Q: What does r²SCAN on HSE06 geometries give for the scandium–zirconium complex (Sc_Hf–Zr_Hf) in baddeleyite-type hafnium oxide (charge 0, spin 1/2, about C1 symmetry, nucleus: Hf with 7 O at 2.04 to 2.23 Å, 2.23 Å from the atom with the most spin)?
A: The local spin population from Voronoi analysis is -0.012 electrons.

Q: What does DD-PBE0 on HSE06 geometries give for phosphorus incorporated on the silicon sublattice adjacent to vanadium incorporated on the silicon sublattice in 4H-silicon carbide (No. 186) (4H polytype, charge +1, spin 1/2, on the quasi-cubic site of Si and the quasi-cubic site of Si, about C1 symmetry, nucleus: Si with 4 C at 1.88 to 1.89 Å, 3.06 Å from the atom with the most spin)?
A: The local spin population from Voronoi analysis is 0.009 electrons.

Task: estimate the PBEsol on HSE06 geometries result for interstitial Cl in diamond cubic Si (Fd-3m) (charge 0, spin 1/2, about C2 symmetry, nucleus: Si with 4 Si at 2.36 Å, 5.04 Å from the atom with the most spin, mean of 2 alike) (remark: the cell is far too small for this state; sensitive to the k-mesh).
Answer: local spin population from Voronoi analysis 0.004 electrons

Task: estimate the DFT-HSE06 result for N on O's site next to N on O's site in HfSiO4 (I41/amd) (charge +1, spin 1/2, about C1 symmetry, nucleus: Hf with 6 O at 2.04 to 2.40 Å and 2 N at 2.14 to 2.25 Å, 2.14 Å from the atom with the most spin) (remark: a lower, rearranged state exists).
Answer: local spin population from Voronoi analysis 0.007 electrons and integrated d spin density inside the atomic PAW sphere 0.005 electrons